DFT results

| crystal | symmetry | functional | volume [Å^3/atom] |
|---|---|---|---|
| CuSrGe | No. 109 | MS0 | 22.8 |